Computed values

HSE06 on r2SCAN geometries predicts that an O atom (bonded to 3 In at 2.05 to 2.09 Å) in amorphous oxide of In and Zn in the atomic ratio 2:1 (defect-free, quenched sample 7) (remark: such values missed their lab check; a learned potential made the glass) has a quadrupole coupling C_Q of ¹⁷O of 3.24 MHz. r²SCAN predicts that Pt_Zr in rocksalt zirconium mononitride (Fm-3m) (remark: not checked against measurements) has a lowest principal value of the elastic dipole (positive if it expands the crystal) of 6.3 eV, a middle principal value of the elastic dipole (positive if it expands the crystal) of 7.1 eV and a highest principal value of the elastic dipole (positive if it expands the crystal) of 11.1 eV. TASK on r2SCAN geometries predicts that substitutionally Sn-doped MgZnO2 (Pmc21, 6.25% of Mg sites, 1.3×10²¹ cm⁻³) (ordered alloy, periodic array of neutral dopants, at the undoped r2SCAN lattice, no spin-orbit coupling) (remark: not checked against measurements; the conduction band edge is ill-defined) has a shift on doping of the lowest level into which the conduction band edge splits of -2.283 eV, a spectral weight of the lowest level into which the conduction band edge splits of 21 %, a shift on doping of the second-lowest level into which the conduction band edge splits of 0.423 eV and a spectral weight of the second-lowest level into which the conduction band edge splits of 76 %. ωB97M-V//r2SCAN+rVV10 predicts that the reaction N2H4(g) + Cl* → N2H3* + HCl(g) (exchange with a surface group; the molecule's H atom bonds to the surface group's Cl atom, and the rest of the molecule stays on the surface) at a surface Ga atom on otherwise clean GaN(10-10) (a neighbouring N bears H, 1.32 nm² cell) (remark: not checked against measurements) has an adsorption energy before reaction (negative if bound) of -2.31 eV and a reaction energy (from the separated reactants to the separated products) of 0.46 eV. r2SCAN-D4//ωB97X-D3(BJ) gives the reactant complex (RC) for the ligand-exchange reaction ReF6 + AlCl3 → ReClF5 + AlCl2F in the gas phase (doublet) (remark: not checked against measurements; strong spin-orbit coupling is left out) an enthalpy at 298 K relative to the separated reactants of -45.8 kJ/mol. rev-vdW-DF2 gives SiH3N(CH3)2 adsorbed on silicon-terminated PtSi(011) (lattice axes b < a < c) with a precoverage of 15.8 Si per nm² (1.58 nm² cell) (remark: the surface itself rearranges; the search may have missed a lower arrangement of the layer) a shortest bond from adsorbate N to surface Si of 2.01 Å, a C-N bond length within the adsorbate of 1.50 Å, a N-Si bond length within the adsorbate of 1.84 Å and a longest Si-H bond length within the adsorbate of 1.49 Å. r2SCAN+rVV10 predicts that the reaction Si-O + H2S → Si-SH + H-O of one molecule with one Si-O bond in organosilicate glass (SiCOH) with 25% of its bridges as Si-CH2-Si (Si32C16O48H32 model) (at one 1.62 Å bond picked as typical, with the attacked Si bonded to 3 O and 1 C, and the leaving O to 2 Si at an angle of 133° to the bond, with the molecule beside it, before it reacts) (remark: the glass is a bond-switching model) has a Bader charge of the attacked Si of 3.15 e, a Bader charge of the leaving O of -1.64 e, a Bader charge of the molecule's S of 0.04 e and a Bader charge of the transferred H of -0.01 e. optB88-vdW//rev-vdW-DF2 gives MoF6(ads) → MoF5(ads) + F(ads) on tetragonal MoSi2(112) (Si termination, F precoverage 14.5 nm⁻²) (1.24 nm² cell) (remark: the same calculation in rev-vdW-DF2 missed its lab check on clean surfaces' barriers; the surface itself rearranges; the layer rearranges into a lower form than its reference; it may split as it lands; the layer has a lower arrangement that the search missed; counts from the reactant's rearranged layer; the top may be too high, as its layer is in a higher form than the reactant's; may include a further rebuilding of the surface; no saddle was found on the path) an energy of the proposed path's top above the adsorbed reactant of 0.09 eV. HSE gives a v_O-Hf_Al pair in corundum (aluminum oxide) (charge 0, spin 1/2, about C1 symmetry, nucleus: Al with 5 O at 1.81 to 2.02 Å, 2.69 Å from the atom with the most spin) (remark: the isotropic part lacks core polarization) an isotropic ²⁷Al hyperfine coupling a of 193 MHz and an axial ²⁷Al hyperfine coupling b (A∥ = a + 2b) of 14.9 MHz. rev-vdW-DF2 gives the sublimation 1/2 Ce2(OtBu)8(s) → CeC16H36O4(g) (molecular crystal, space group P21/c, 2 formula units per primitive cell) (remark: this method missed its lab check on differences between like compounds; this functional's sublimation energies depend on the pseudopotentials) a static sublimation energy (no vibrations) of 159.5 kJ/mol and a sublimation enthalpy at 298 K of 153.5 kJ/mol. GGA-PBEsol gives an individual C atom on the (0001) surface of Hf (remark: not checked against measurements; the adatom is metastable, as it's lower once it enters or rearranges the surface) an adsorption energy from the free atom (negative if bound) of -8.744 eV. PBEsol on r2SCAN geometries gives interstitial Zn in amorphous Y2O3 (charge 0, mean over cells' lowest sites) (remark: not checked against measurements; a learned potential made the glass; the glass settled further in some cells) a solution energy (against bulk Zn) of 0.41 eV and a solution energy (against a free Zn atom) of -1.17 eV.